Calculated properties

compound; symmetry; method; result
Ta3AsTe3; P63/m; DFT (r2SCAN); "5d orbital population per Ta atom (occupied states) 4.2; occupied Ta 5d band center relative to the Fermi level -2.84 eV; 4s orbital population per As atom (occupied states) 1.5; occupied As 4s band center relative to the Fermi level -12.14 eV; 4p orbital population per As atom (occupied states) 3.7; occupied As 4p band center relative to the Fermi level -4.28 eV"
Ba6Rh2PdAg; R3; DFT (r2SCAN); "5p orbital population per Ba atom (occupied states) 6.0; occupied Ba 5p band center relative to the Fermi level -13.94 eV; 4d orbital population per Rh atom (occupied states) 9.1; occupied Rh 4d band center relative to the Fermi level -1.60 eV; 4d orbital population per Pd atom (occupied states) 9.7; occupied Pd 4d band center relative to the Fermi level -2.73 eV"
BaAlSi5O2N7; P1; DFT (r2SCAN); "2p orbital population per O atom (occupied states) 5.2; VBM-referenced center of mass of the occupied O 2p partial DOS -4.32 eV; 2p orbital population per N atom (occupied states) 4.6; VBM-referenced center of mass of the occupied N 2p partial DOS -3.38 eV"
ZrNbCu; P4/nmm; DFT (r2SCAN); "4d orbital population per Zr atom (occupied states) 3.1; occupied Zr 4d band center relative to the Fermi level -1.90 eV; 4d orbital population per Nb atom (occupied states) 4.3; occupied Nb 4d band center relative to the Fermi level -1.61 eV; 3d orbital population per Cu atom (occupied states) 9.7; occupied Cu 3d band center relative to the Fermi level -3.33 eV"
Sr4GaSn; C2/c; DFT (r2SCAN); "5p orbital population per Sn atom (occupied states) 4.4; occupied Sn 5p band center relative to the Fermi level -1.41 eV"
NaTl3(SeO4)2; P-3m1; DFT (r2SCAN); "6s orbital population per Tl atom (occupied states) 1.9; VBM-referenced center of mass of the occupied Tl 6s partial DOS -2.28 eV; 6p orbital population per Tl atom (occupied states) 0.5; VBM-referenced center of mass of the occupied Tl 6p partial DOS -2.88 eV; 4p orbital population per Se atom (occupied states) 1.4; VBM-referenced center of mass of the occupied Se 4p partial DOS -5.56 eV"
KAuBrCl2; C2/m; r2SCAN+rVV10; "3p orbital population per Cl atom (occupied states) 5.5; VBM-referenced center of mass of the occupied Cl 3p partial DOS -2.58 eV"
CuP4Se3Cl; P2_1/c; r2SCAN+rVV10; "3d orbital population per Cu atom (occupied states) 9.7; VBM-referenced center of mass of the occupied Cu 3d partial DOS -1.69 eV; 3p orbital population per P atom (occupied states) 3.2; 4p orbital population per Se atom (occupied states) 4.2; VBM-referenced center of mass of the occupied Se 4p partial DOS -3.13 eV; 3p orbital population per Cl atom (occupied states) 5.6"